Calculated properties

Calculations on Ba5Ga2Al3Pb (P-6m2, #187) with r2SCAN meta-GGA yield a reflectance (450 nm) of 47 %, a reflectance (550 nm) of 51 %, a reflectance (633 nm) of 52 % and a reflectance (650 nm) of 53 %.